Task: estimate the r2SCAN+D3(BJ) result for ordered Cs1.5Rb0.5Te in P-4m2 (under biaxial strain of +1.5% in the (001) plane, other dimensions fixed).
Answer: static dielectric constant ε_0 5.9

Q: What does DFT (LDA) give for InGa2Al3Sb6 in P3m1 (under 2 GPa)?
A: The cell volume per atom is 28.5 Å³/atom.